Mg7Ga4 in P-6m2, Sn substituting for Ga (11-fold site), 1 in 12 by r²SCAN → substitution energy 0.1 eV
ordered Cs0.2Rb0.8I in Immm, (100) surface plane, thickness t = 7.8 Å by HSE → electron affinity 1.6 eV
ordered In0.75Ga0.25Te0.25S0.75 in Pm, S_Te^× defect, supercell of 32 atoms by r2SCANh → theoretical widest gap near the Fermi level 2.042 eV, theoretical gap between filled and empty levels 2.042 eV
KScO2 in P63/mmc, (11-20) surface, 4.8 Å film by HSE12 → electron affinity 0.9 eV
Zr3Mn2Zn in P4/mmm, (110) surface plane, thickness t = 6.8 Å by GGA-PBEsol → mean distance to the nearest neighbour 2.680 Å, distance between the film's outermost nuclei 4.595 Å, shortest distance between two atoms 2.585 Å
In2MnZr2Se6 in C2/m, (110) surface plane, thickness t = 10.9 Å by HLE16 → magnetic moment 0.5 μB/atom
Hf5CuPb3 in P6_3/mcm, In_Pb defect, substitution level 1/12 by r²SCAN → lattice constant a 8.652 Å, lattice constant c 5.857 Å, mean distance from the doped site to its 13 nearest neighbours 3.192 Å, change in volume per atom -0.151 %
ordered In0.25Al0.125Ga0.625P0.75Sb0.25 in Cm by r²SCAN → density 4.525 g/cm³, mean distance to the nearest neighbour 2.429 Å, lattice constant a 27.68 Å, lattice constant b 4.048 Å, lattice constant c 7.002 Å, β of the conventional cell 104.6 °
Ag2GeSSe2 in Cmc2_1, (100) surface plane, thickness t = 12.1 Å by DFT-LDA → theoretical band gap 0.7 eV
Fe5Ir in Cmmm, (010) surface plane, thickness t = 17.3 Å by v2-sregTM → magnetic moment 2.4 μB/atom
Sc3Se in P1, V_Sc^× defect (13-fold site), supercell of 32 atoms by HSE → density of states within about 0.4 eV of the Fermi level 0.782 states/eV per atom
CaPdAuAg in I-4m2, (100) surface plane, thickness t = 8.3 Å by HISS → density of states within about 0.2 eV of the Fermi level 0.356 states/eV per atom